BaSrZrPbO6 in F-43m by PBEsol → theoretical VBM–CBM gap 2.5 eV
orthorhombic InCu₃O₂ in Cmme by HSE06 → theoretical VBM–CBM gap 0.0 eV
WMoSeTe3 in P3m1, -1% biaxial strain in the (0001) plane by LDA → theoretical VBM–CBM gap 0.6 eV
orthorhombic BaSrCuO₃ in Imm2 by SevenNet-l3i5 (machine-learned potential) → bulk modulus B_0 88 GPa